Computed values

| Compound | Space group | Case | Method | Remark | Result |
|---|---|---|---|---|---|
| cubic copper | #225 | decohesion at a (111) layer of bismuth atoms substituting for copper, 1 Bi per primitive in-plane unit cell (planar density 18.09 × 10¹⁴ cm⁻²), electrically neutral cell, fracture plane between layers originally 2.06 Å apart | r2SCAN meta-GGA | this method missed its lab check; the guests by themselves already part the crystal | relaxed ΔW_sep per Bi atom (bulk-to-surface E_seg, negative if embrittling) -0.76 eV; relative change in relaxed W_sep vs. the pure crystal -69.7 % |
| clean InP(110) | - | N atom (bonded to 3 H, and to In of the surface) of intact adsorbed NH3, surface coverage 0.68 nm⁻² | PBEsol ΔSCF on r2SCAN+rVV10 geometries | not checked against measurements | ΔBE(N 1s) vs. gas-phase NH3 (reference N bonded to 3 H) -0.49 eV |
| additional vanadium atom in the amorphous Si3N4 matrix | - | EF at midgap | DD-PBE0 on r2SCAN geometries | not checked against measurements; a learned potential made the glass; no lower charge was tried; the guest binds to a flaw of the glass in some cells | minimum-energy charge state q 0.00 e |
| Si-Si scission by NH2O⁻(aq) (Si model cluster: SiF3-SiH3) | - | 1 M etchant, 3 more waters treated explicitly, associative channel | DLPNO-CCSD(T)/CBS//B3LYP-D4 plus ωB97M-V/SMD solvation | this method missed its lab check | Gibbs free energy of TS4 (Si–O bond formation) relative to the separated reactants at 25 °C -34.3 kJ mol⁻¹; Gibbs free energy of the fourth intermediate (adduct) relative to the separated reactants at 25 °C -49.4 kJ mol⁻¹; Gibbs energy of the fifth transition state relative to the separated reactants (Si-Si breaks, 25 °C) -23.3 kJ/mol; Gibbs energy of the fifth intermediate relative to the separated reactants (with the bond broken and a new group on the center, 25 °C) -53.8 kJ/mol; relative free energy of the H-transfer TS6 with respect to the isolated reactants at 25 °C -49.9 kJ mol⁻¹; Gibbs free energy of the product complex relative to the separated reactants at 25 °C -173.6 kJ mol⁻¹ |
| zero-bias MIM junction of FE Hf0.5Zr0.5O2(001) (Pca2_1) with W(110) on both sides | - | 8 cation planes thick, ordered alloy, bcc W strained to fit the film, abrupt single-domain model, polarization counted from cubic fluorite, with Zr in place of all the outermost cations at its top interface, polarized toward the top interface, planes counted from the interface that the polarization points away from | r2SCAN+rVV10 | not checked against measurements | DOS(EF) of cation plane 7 0.0078 per eV per cation; DOS(EF) of cation plane 8 0.19 per eV per cation |
| amorphous In-Ga oxide (In:Ga = 1:2) | - | In atom (bonded to 5 O; to 6 O without the defect; 2.72 Å from the defect) at interstitial H (charge -1; as H on metal; nearest metals In at 1.8 Å, Ga at 1.9 Å, Ga at 2.6 Å, In at 2.7 Å and Ga at 3.2 Å) | r2SCAN meta-GGA | not checked against measurements; a learned potential made the glass; usually not the lowest form at this charge; without the cell's charged background, about 0.2 eV higher per unit of positive charge; with the core hole its sign may differ | In 1s BE shift (initial state only) vs. mean In BE of the defect-free film 0.07 eV; initial-state contribution to the In 1s binding energy shift, referenced to the same atom with no defect present 0.14 eV |
| α-Al2O3 | R-3c | Au on Al's site, charge 0, spin 1, about C3 symmetry, nucleus: O with 4 Al at 1.83 to 2.00 Å, 4.21 Å from the atom with the most spin, mean of 3 alike | PBEsol on HSE06 geometries | - | isotropic part of the ¹⁷O hyperfine tensor -3.03 MHz; axial component of the ¹⁷O hyperfine tensor, (A∥ − A_iso)/2 -1.06 MHz; e²qQ/h for ¹⁷O 2.01 MHz; net unpaired spin inside the atomic Voronoi polyhedron 0.012 electrons |
| a-GaZnO (Ga:Zn = 1:5) | - | Ga atom (bonded to 4 O; 3.85 Å from the defect) at an O vacancy holding one H (charge -1; as H on metal; the missing O was bonded to 1 Ga and 3 Zn; nearest metals Zn at 1.6 Å, Zn at 2.2 Å, Zn at 2.2 Å, Ga at 2.3 Å and Zn at 3.3 Å) | r2SCAN meta-GGA | such values missed their lab check; a learned potential made the glass; it may ionize in a larger cell; metals trap two of the electrons, and in HSE06 such forms are almost never as stable as charge +1 | ⁷¹Ga quadrupole coupling C_Q (eQV_zz/h) -7.9 MHz; asymmetry ηQ of the quadrupole coupling tensor 0.74 |
| C | Fd-3m | S on C's site next to S on C's site, charge +1, spin 1/2, about C2h symmetry, nucleus: C with 3 C at 1.51 to 1.55 Å and 1 S at 1.73 Å, 1.73 Å from the atom with the most spin, mean of 4 alike | PBEsol on HSE06 geometries | - | A_iso(¹³C) 98.7 MHz; axial component b of the carbon-13 hyperfine tensor (A∥ = a + 2b) 8.96 MHz; net unpaired spin inside the atomic Voronoi polyhedron 0.085 electrons |
| bare Ru(0001) | - | ordered monolayer of the carboxylic acid C12H25NO2 (R-COOH → RCOO* + ½ H2, R = 11-aminoundecyl), 3.97 molecules per nm², 1 per cell | r2SCAN+rVV10 on rev-vdW-DF2 geometries | not checked against measurements | monolayer formation energy per molecule from the uncoated substrate and the vapor (negative values favorable) -2.42 eV; WF of the uncoated surface 5.17 eV |
| zinc-blende GaP | F-43m | As on Ga's site, in its lowest form at each charge | HSE06 hybrid DFT | not checked against measurements | formation enthalpy change ΔHf of the defect (q = +1, EF = E_VBM) at -1.5% hydrostatic volumetric strain 50 meV; formation enthalpy change ΔHf of the defect (q = +1, EF = E_VBM) at +1.5% hydrostatic volumetric strain -49 meV; strain-induced shift in formation energy under -2% in-plane biaxial strain on (001), q = +1, EF = E_VBM 144 meV; strain-induced shift in formation energy under +2% in-plane biaxial strain on (001), q = +1, EF = E_VBM 51 meV; change in defect formation energy at -1% strain under uniaxial stress along [110], charge state +1, Fermi level at the VBM 72 meV; change in defect formation energy at +1% strain under uniaxial stress along [110], charge state +1, Fermi level at the VBM 7 meV |
| individual Fe atom on a free-standing 1H-MoSe2 membrane with a hole of one Mo atom and the six Se atoms bonded to it | - | - | r2SCAN+rVV10 | this method missed its lab check; the empty opening is metastable | energy at the top of the pass-through barrier, relative to the atom far from the sheet -4.96 eV; transition-state energy for passing through the sheet, relative to bulk Fe -0.08 eV; energy at the through-sheet saddle point with respect to an adatom on the defect-free sheet -3.29 eV |
| gas-phase insertion Pt(MeCp)(CH3)3 + SiHCl → Pt(SiHClCH3)(MeCp)(CH3)2 | - | - | transition-state theory with Eckart tunneling on PW6B95-D3(BJ)//ωB97X-D3(BJ) | the same calculation in ωB97M-V missed its lab check on rates; may be far slower at low pressure | log₁₀[k∞(100 °C)/(cm³ molec⁻¹ s⁻¹)] -15.7; log₁₀[k∞(200 °C)/(cm³ molec⁻¹ s⁻¹)] -15.7; log₁₀[k∞(300 °C)/(cm³ molec⁻¹ s⁻¹)] -15.6; log₁₀[k∞(400 °C)/(cm³ molec⁻¹ s⁻¹)] -15.6 |
| hydroxyl-terminated monoclinic-phase ZrO2(-111) carrying 4.5 bridging OH groups per nm² | - | 1.33 nm² supercell | r2SCAN+rVV10 | - | energy of the slab's highest occupied electronic state, with the vacuum level at zero -6.50 eV; E_CBM − E_vac of the slab -2.13 eV |
| α-cristobalite SiO2(101) slab with 4.9 single Si–OH groups per square nanometer of surface | - | reaction O-H* + SiCl4 + NH3 → O-SiCl3* + NH3·HCl (first ligand exchange), cell area 1.63 nm² | HSE06-D3(BJ)//r2SCAN+rVV10 with a CCSD(T) cluster correction | r2SCAN+rVV10 missed its lab check on barriers | energy barrier relative to the adsorbed reactants 0.45 eV; transition-state energy relative to the separated reactants -0.70 eV; activation barrier for the reverse reaction, starting from the adsorbed products 1.45 eV |
| the aqueous cleavage of the Ge-O bond of GeF3-OGe(OH)3 (a cluster model of GeO2) by HF with H3O⁺ | - | 3 further explicit waters, etchant at 1 mol/L, its parts already together, associative path | r2SCAN-D4/SMD//B3LYP-D4 | this method missed its lab check | ΔG of the reactant complex vs. separated reactants (25 °C) 22.9 kJ mol⁻¹ |